Computed values

DFT (LDA) run on SrSn₂Te₃(100) surface [Immm, no. 71], 9.1 Å film finished: ionization potential (IP) = 4.4 eV
DFT (r2SCAN) run on CsNa₂TaS₄ [I-42m, no. 121] finished: cell volume per atom = 30 Å3/atom
BEEF-vdW run on Au₂Zn₂Al [P2/c, no. 13], neutral Al_Zn (12-fold site), 30-atom cell, from the pure elements finished: formation enthalpy = -0.3 eV
DFT (r2SCAN) run on Mg₃Al [Fmmm, no. 69] finished: cell volume per atom = 21 Å3/atom
LAK run on Cr3Ge [Pm-3n] finished: DOS within ~0.4 eV of EF = 0.744 states/eV per atom
PET-OMat-S (machine-learned potential) run on SrRhGe₃ [I4mm, no. 107], neutral v_Ge (4-fold site), 25-atom cell, from the pure elements finished: formation enthalpy = 1.4 eV
r2SCAN+rVV10 run on K2MgH4 [I4/mmm], (100) surface, 10.0 Å film finished: ionization potential (IP) = 3.8 eV
DFT (r2SCAN) run on CeMnSi [P4/nmm] finished: DOS within ~0.4 eV of EF = 1.590 states/eV per atom
hybrid DFT (HSE06) run on MgCd₄HgTe₆ [Cm, no. 8], neutral Mgᵢ, 36-atom cell, from the pure elements (remark: doubtful: it includes the strain energy of another functional's geometry) finished: formation enthalpy = -0.1 eV
r2SCAN+rVV10 run on ReOCl₄ [I4, no. 79], neutral v_Cl, 30-atom cell (remark: doubtful) finished: largest on-site spin moment = 0.692 μ_B
hybrid DFT (HSE06) run on CoNiCuAl₃(110) surface [P4mm, no. 99], 8.1 Å film finished: DOS within ~0.2 eV of EF = 0.302 states/eV per atom, DOS spin polarization near EF = -8.47 %, largest on-site spin moment = 1.557 μ_B
DD-r2SCANH run on CsB3H3 [Fm-3m], neutral B vacancy, 28-atom cell (remark: doubtful) finished: calculated width of the largest electronic gap close to EF = 3.263 eV
hybrid DFT (HSE06) run on Ti9Ge2Te16 [R3m], far pair finished: DOS within ~0.4 eV of EF = 0.354 states/eV per atom
hybrid DFT (HSE06) run on Ti5O [C2/c] finished: calculated E_gap = 0.0 eV
MACE-MPA-0 (machine-learned potential) run on Ti₄W₄Co₄NiPt₃ [Immm, no. 71] finished: bulk modulus B0 = 232 GPa
DFT (r2SCAN) run on Hf₃Si₂ [P4/mbm, no. 127], Pd_Si, 1 in 12 finished: DOS within ~0.4 eV of EF = 0.664 states/eV per atom
PET-OMat-S+D3(BJ) (machine-learned potential) run on Bi₃Sb₃S₄Te₅ [P1, no. 1], Pb_Bi (next to 3 S and 3 Te), 1 in 6 finished: substitutional energy = -0.2 eV
DFT (PBEsol) run on YbNi₄P₂(001) surface [P4₂/mnm, no. 136], 7.1 Å film finished: electron work function = 4.3 eV
r2SCAN+SOC run on CaPtAl [Pbcm, no. 57], neutral Pt_Ca, 24-atom cell, from the pure elements finished: formation enthalpy = 1.2 eV
hybrid DFT (HSE06) run on ZrO2 [C2/m] finished: E_f = -3.6 eV atom⁻¹ [experimental value: ZrO2 (phase not stated): formation enthalpy = -258.2 kcal/mol (298 K)]
DFT (PBEsol) run on K₂SCl₆(001) surface [C2/m, no. 12], 11.1 Å film finished: surface energy σ = 0.1 J/m^2
PBEsol+D3 run on Ba₅Pb₃O₈ [I4mm, no. 107] (remark: doubtful) finished: hole effective mass (harmonic mean over directions) = 1.112 mₑ
hybrid DFT (HSE06) run on Ti₂In [Cmcm, no. 63], Ga_In, 1 in 12 finished: DOS within ~0.4 eV of EF = 0.597 states/eV per atom
MACE-MPA-0 (machine-learned potential) run on rock-salt SrS [Fm-3m, no. 225], neutral v_Sr, 32-atom cell, S-rich finished: formation enthalpy = 0.7 eV